Computed values

Q: What does HSE06-D3//r2SCAN+rVV10 give for imidazole adsorbed on amorphous SiO2 with 4.1 OH per nm² (molecularly adsorbed at 0.69 per nm²) (remark: the same calculation in r2SCAN+rVV10 missed its lab check; one small patch, and a learned potential made the glass; the surface is metastable, as it has a lower form)?
A: The adsorption energy (negative if bound) is -1.36 eV.

Task: estimate the rev-vdW-DF2//r2SCAN+rVV10 result for Cl2 on fluorinated α-Al2O3(0001), bridging F density 15.3 × 10¹⁴ cm⁻² (molecularly adsorbed at 0.73 per nm²) (remark: not checked against measurements).
Answer: adsorption energy (negative if bound) -0.16 eV

Q: What does r2SCAN+rVV10 give for acetic acid adsorbed on a free monolayer of WSe2 (molecularly adsorbed at 0.66 per nm²) (remark: not checked against measurements)?
A: The adsorption energy (negative if bound) is -0.31 eV.

Q: What does RPBE//rev-vdW-DF2 give for H2 adsorbed on the (10-12) facet of TaSi2 with Si as the terminating layer (remark: the same calculation in rev-vdW-DF2 missed its lab check)?
A: The adsorption energy E_ads (negative = bound) is 0.01 eV.

Task: estimate the RPBE-D3//r2SCAN+rVV10 result for RuO4 on clean InP(110) (molecularly adsorbed at 0.68 per nm²) (remark: the same calculation in r2SCAN+rVV10 missed its lab check; partly dissociated, with a bond stretched by over 18%; at best metastable, as a reacted form is lower in r2SCAN+rVV10).
Answer: adsorption energy (negative if bound) -1.67 eV

Task: estimate the rev-vdW-DF2 result for Rh(acac)(CO)2 adsorbed on Rh(111) precovered with 23.5 B per nm² (1.57 nm² cell, acac: acetylacetonate) (remark: this method missed its lab check on clean surfaces; the surface itself rearranges; the layer has a lower arrangement that the search missed; the search may have missed a lower arrangement of the layer).
Answer: adsorption energy E_ads (negative = bound) -3.80 eV and E_ads − E_ads(clean surface), positive if weaker -0.53 eV

Task: estimate the vdW-DF2 result for RuCp2 adsorbed on bare β-Mo2N(001) (molecularly adsorbed at 0.69 per nm²) (remark: the same calculation in r2SCAN+rVV10 missed its lab check; partly dissociated, with a bond stretched by over 18%; the surface is metastable, as it has a lower form; a bond of the surface opens).
Answer: adsorption energy (negative if bound) -0.80 eV

Q: What does RPBE//rev-vdW-DF2 give for TiF3 on the silicon-terminated (021) surface of C49-phase TiSi2 (lattice parameters a < c < b) (remark: the same calculation in rev-vdW-DF2 missed its lab check; the surface itself rearranges)?
A: The adsorption energy E_ads (negative = bound) is -1.24 eV and the formation energy with Ti(s), HF(g) and H2(g) as reference states is -4.61 eV.

Task: estimate the RPBE-D3//r2SCAN+rVV10 result for AlMe2Cl adsorbed on bare zinc-blende ZnS(110) (molecularly adsorbed at 0.82 per nm²) (remark: the same calculation in r2SCAN+rVV10 missed its lab check; counts from the monomer, though the vapour can be largely dimers).
Answer: adsorption energy (negative if bound) -1.41 eV

Q: What does RPBE//rev-vdW-DF2 give for BH2N(C(CH3)(NCH3))(CH3) adsorbed on Ir(111) (remark: the same calculation in rev-vdW-DF2 missed its lab check; a bond is so stretched that an adsorbate may be little more than its pieces; some starts fell apart, so it may be short-lived)?
A: The adsorption energy E_ads (negative = bound) is -0.73 eV and the formation energy relative to BH3(g), NH3(g), CH4(g) and H2(g) is 3.32 eV.

Task: estimate the r2SCAN+rVV10 result for SiHMe3 adsorbed on bare W(110) (molecularly adsorbed at 0.88 per nm²) (remark: this method missed its lab check; at best metastable, as a reacted form is lower in r2SCAN+rVV10).
Answer: adsorption energy (negative if bound) -0.50 eV

Q: What does optB88-vdW//rev-vdW-DF2 give for Al(CH3)3 on Al/Ni-terminated NiAl(110) with preadsorbed Cp (1.8 nm⁻²) (surface cell area 1.64 nm²) (remark: the same calculation in rev-vdW-DF2 missed its lab check on clean surfaces)?
A: The adsorption energy E_ads (negative = bound) is -1.13 eV.

Task: estimate the HSE06-D3//r2SCAN+rVV10 result for SiH2(NEt2)2 adsorbed on Si(110), with one H on each top Si atom (molecularly adsorbed at 0.60 per nm²) (remark: not checked against measurements).
Answer: adsorption energy (negative if bound) -0.67 eV

Q: What does r2SCAN+rVV10//rev-vdW-DF2 give for HN(CH3)2 on the Mo/Si-terminated (110) surface of tetragonal MoSi2 (remark: the same calculation in rev-vdW-DF2 missed its lab check)?
A: The adsorption energy E_ads (negative = bound) is -1.43 eV and the formation energy referenced to gas-phase CH4, NH3 and H2 is 0.68 eV.

Q: What does rev-vdW-DF2//r2SCAN+rVV10 give for In(NMe2)3 adsorbed on bare amorphous InGaZnO4 (molecularly adsorbed at 0.86 per nm²) (remark: not checked against measurements; one small patch, and a learned potential made the glass; counts from the monomer, though the vapour can be largely dimers)?
A: The adsorption energy (negative if bound) is -3.92 eV.

Task: estimate the rev-vdW-DF2//r2SCAN+rVV10 result for CH4 on GaN(0001) with the top Ga atoms 75% NH2- and 25% NH3-covered (molecularly adsorbed at 0.95 per nm²) (remark: not checked against measurements; the slab has an unscreened polarization field).
Answer: adsorption energy (negative if bound) -0.12 eV

Q: What does RPBE-D3//r2SCAN+rVV10 give for GaEt3 adsorbed on bare monoclinic ZrO2(-111) (molecularly adsorbed at 0.75 per nm²) (remark: not checked against measurements)?
A: The adsorption energy (negative if bound) is -1.44 eV.

Q: What does r2SCAN+rVV10//rev-vdW-DF2 give for Cu(hfac)(vtms) adsorbed on Cu(111) (hfac: hexafluoroacetylacetonate, vtms: vinyltrimethylsilane, SiC5H12) (remark: the same calculation in rev-vdW-DF2 missed its lab check)?
A: The adsorption energy E_ads (negative = bound) is -1.69 eV and the formation energy (against Cu(s), CH4(g), SiH4(g), H2O(g), HF(g) and H2(g)) is 12.34 eV.

Task: estimate the r2SCAN+rVV10 result for trimethyl(pyrrolidino)silane adsorbed on bare monoclinic WO3(001) (molecularly adsorbed at 0.92 per nm²) (remark: not checked against measurements; the gap nearly closes, so it's sensitive to the cell and method; at best metastable, as a reacted form is lower in r2SCAN+rVV10).
Answer: adsorption energy (negative if bound) -1.24 eV

Task: estimate the ωB97M-V//r2SCAN+rVV10 result for acetylacetone (enol) adsorbed on hydroxylated wurtzite ZnO(0001), with 5.6 bridging OH per nm² (coverage 0.92 per nm², intact) (remark: not checked against measurements; the slab has an unscreened polarization field; at best metastable, as a reacted form is lower in r2SCAN+rVV10; a bond of the surface opens).
Answer: adsorption energy (negative if bound) -1.46 eV

Q: What does rev-vdW-DF2//r2SCAN+rVV10 give for HfF4 adsorbed on hydroxylated monoclinic HfO2(-111), with 2.3 terminal OH and 2.3 bridging OH per nm² (coverage 0.76 per nm², intact) (remark: not checked against measurements)?
A: The adsorption energy (negative if bound) is -2.94 eV.

Task: estimate the r2SCAN+rVV10//rev-vdW-DF2 result for Cl adatom on Al/Rh-terminated RhAl(110) (remark: the same calculation in rev-vdW-DF2 missed its lab check).
Answer: adsorption energy E_ads (negative = bound) -3.69 eV and formation energy relative to HCl(g) and H2(g) -1.42 eV

Task: estimate the r2SCAN+rVV10 result for BuOH adsorbed on amorphous Si2N2O with 1.7 NH2, 3.4 OH and 3.4 NH per nm² (molecularly adsorbed at 0.85 per nm²) (remark: not checked against measurements; one small patch, and a learned potential made the glass; the surface is metastable, as it has a lower form).
Answer: adsorption energy (negative if bound) -1.13 eV

Task: estimate the RPBE//rev-vdW-DF2 result for Al(dmap)Cl2 adsorbed on Al-terminated θ-CuAl2(001) (dmap: 1-dimethylamino-2-propoxide) (remark: the same calculation in rev-vdW-DF2 missed its lab check).
Answer: adsorption energy E_ads (negative = bound) -0.47 eV and formation energy (against Al(s), CH4(g), H2O(g), NH3(g), HCl(g) and H2(g)) 1.63 eV

Task: estimate the ωB97M-V//r2SCAN+rVV10 result for the β-Si3N4(0001) surface bearing 6.0 OH and 6.0 NH per nm², with adsorbed H2O (molecularly adsorbed at 0.67 per nm²) (remark: not checked against measurements; the surface is metastable, as it has a lower form).
Answer: adsorption energy (negative if bound) -0.58 eV

Task: estimate the ωB97M-V//r2SCAN+rVV10 result for AlCl3 adsorbed on a freestanding MoS2 monolayer with one S vacancy per 16 top-layer S sites (molecularly adsorbed at 0.72 per nm²) (remark: not checked against measurements; counts from the monomer, though the vapour can be largely dimers).
Answer: adsorption energy (negative if bound) -0.92 eV

Task: estimate the rev-vdW-DF2 result for C6H6 adsorbed on the (110) facet of Mo5Si3 with Si as the terminating layer (remark: this method missed its lab check).
Answer: adsorption energy E_ads (negative = bound) -0.53 eV and formation energy relative to CH4(g) and H2(g) 5.83 eV

Q: What does RPBE-D3//r2SCAN+rVV10 give for MoO2Cl2 over fluorinated rutile TiO2(110) bearing F at 5.2 nm⁻² in terminal and 5.2 nm⁻² in bridging sites (molecularly adsorbed at 0.87 per nm²) (remark: not checked against measurements; depends on the slab's thickness; the surface is metastable, as it has a lower form)?
A: The adsorption energy (negative if bound) is -0.21 eV.

Q: What does RPBE give for H2S on clean TaC(100) (molecularly adsorbed at 0.78 per nm²) (remark: the same calculation in r2SCAN+rVV10 missed its lab check)?
A: The adsorption energy (negative if bound) is -0.24 eV.

Task: estimate the RPBE result for CH2 adsorbed on bare Co(0001) (coverage 1.19 per nm², intact) (remark: the same calculation in r2SCAN+rVV10 missed its lab check).
Answer: adsorption energy (negative if bound) -3.55 eV

Task: estimate the rev-vdW-DF2 result for CH3CH2CH3 on Ni(111) (remark: this method missed its lab check).
Answer: adsorption energy E_ads (negative = bound) -0.35 eV and formation energy relative to CH4(g) and H2(g) 0.98 eV

Task: estimate the rev-vdW-DF2//r2SCAN+rVV10 result for AlMe2(OiPr) adsorbed on bare MgO(100) (coverage 0.71 per nm², intact) (remark: not checked against measurements; counts from the monomer, though the vapour can be largely dimers).
Answer: adsorption energy (negative if bound) -2.25 eV